{"compound": "PbNa₃F₆", "space_group": "R3, #146", "method": "r2SCAN", "me* [m0]": 3.30}
{"compound": "TmErRb₂Se₄", "space_group": "P2/m, #10", "method": "r2SCAN+rVV10", "me* [m0]": 0.50}